When the etch step (*O)3Si(OH) + H2O(g) + H2O(g) → (*O)2Si(OH)2 + *OH + H2O(g) (H2O breaking the Si-O back bond, with a second H2O as the proton's relay) on OH-covered amorphous SiO2 (4.1 nm⁻²) (1.45 nm² cell, Si site starting with 1.59, 1.61, 1.64 and 1.65 Å bonds to O) is calculated with ωB97M-V//r²SCAN+rVV10 with a CCSD(T) cluster correction (remark: not checked against measurements; one patch of a glass that a learned potential made; one site of one small amorphous model; the surface is metastable, as it has a lower form), the total adsorption energy of both molecules before reaction, negative if bound is -1.26 eV, the reaction energy ΔE = E(separated products) − E(separated reactants) is -0.95 eV and the ΔE from separated reactants to adsorbed products, prior to desorption is -1.62 eV.